Computed values

anisotropic Eliashberg theory in r²SCAN predicts that Y2GaP (Cmcm) has a superconducting temperature by anisotropic Eliashberg theory in r2SCAN, with any correction for spin-orbit coupling of 0.0 K.
Boltzmann equation in PET-MAD, on a structure that the potential relaxed and DFT didn't predicts that CaLiN (Pnma) (temperature: 300) has a share of the lattice thermal conductivity that is tunnelling between modes at 300 K by the Boltzmann equation in a learned potential of 9.23 %, a share of the heat-carrying phonons' scattering that is by four-phonon collisions at 300 K by the Boltzmann equation in a learned potential of 7.0 %, a free path beyond which half of the heat is carried at 300 K by the Boltzmann equation in a learned potential of 24.6 nm, a lattice thermal conductivity along a at 300 K by the Boltzmann equation in a learned potential of 4.80 W/(m K), a lattice thermal conductivity along b at 300 K by the Boltzmann equation in a learned potential of 6.83 W/(m K) and a lattice thermal conductivity along c at 300 K by the Boltzmann equation in a learned potential of 5.41 W/(m K).
r2SCAN meta-GGA gives BeTi₃B₅ (Amm2) (spin-orbit: if heavy) a phonon-limited resistivity at 300 K along the best direction in r2SCAN, with any correction for spin-orbit coupling of 8.17 μΩ cm, a ratio of the highest to the lowest resistivity by direction in r2SCAN, with any correction for spin-orbit coupling of 1.35, a phonon-limited resistivity at 77 K by Ziman's formula in r2SCAN, with any correction for spin-orbit coupling of 0.28 μΩ cm, a rise of the phonon-limited resistivity with temperature at 300 K of 0.530 % per K, a Drude lifetime of the electrons at 300 K in r2SCAN, with any correction for spin-orbit coupling of 26.4 fs and a plasma energy in r2SCAN, with any correction for spin-orbit coupling of 4.49 eV.
r²SCAN+rVV10 gives Ga₂La₂As (R3̄m) a formation energy of -1.22 eV/atom.